At the HSE06 level, MgMnSiO5 (P-1) shows a calculated band gap of 3.22 eV.
At the r2SCAN level, TlPr(SeO3)2 (C2/c) (remark: 4f levels left out) shows a calculated band gap of 4.05 eV.